Calculated properties

Crystal & Space group & Case & Theory & Remark & IP [eV] \\
\hline
Al2BiSb & I-42d, #122 & (1 1 0) face, 8.8 Å thick film & TASK & - & 4.84 \\
K2MgSnTe4 & I-42m & (100) surface, 4.3 Å film & PBEsol+D3(BJ) & - & 5.46 \\
BaO3 (barium oxide) & Aea2, #41 & (0 1 0) face, 14.3 Å thick film & TASK & - & 4.12 \\
Cd5S3Se2 & Imm2 & (100) surface, 8.4 Å film & r²SCAN+D4 & - & 6.12 \\
AlCuSTe & Cc, #9 & (0 1 0) face, 15.9 Å thick film & HSE03 & - & 5.76 \\
ordered Cd0.5Hg0.5S & I-42d, #122 & (1 1 0) face, 8.3 Å thick film & LDA & - & 5.97 \\
K2NaNbSe4 (potassium sodium niobium selenide) & - & thin film exposing the (100) face, approximately 12 Å thick, indexed in the unit cell of the ordered structure & HSE06 & - & 6.15 \\
HgInPSe & R3m, #160 & (11-20) face, 12.6 Å thick film & BEEF-vdW & - & 5.56 \\
ordered In0.5Al0.5Sb & P-4m2, #115 & (1 0 0) face, 11.2 Å thick film & PBEsol+D3 & - & 4.53 \\
Cd3Se2Te & Fdd2 & (010) surface, 19.8 Å film & GGA-PBEsol & - & 5.50 \\
Hg2ZnTe3 (mercury zinc telluride) & I-4m2, #119 & (1 0 0) face, 4.5 Å thick film & r²SCAN & - & 5.23 \\
BiI2O2Y & - & free-standing 2D crystal & r²SCAN & doubtful & 6.52 \\
CsAuH3 & I4/mmm & (100) surface, 6.2 Å film & HSE06 & - & 5.96 \\
RbKS (rubidium potassium sulfide) & Pnma, #62 & (0 1 0) face, 9.9 Å thick film & HSE06 & - & 3.62 \\
S3SeSnZr & Pmn21, #31 & free-standing 2D crystal, 5-layer & rMS-RPBEl & doubtful & 6.13 \\
double perovskite La2LiO6Re & - & (0 1 0) face, 8.5 Å thick film & r²SCAN & - & 4.55 \\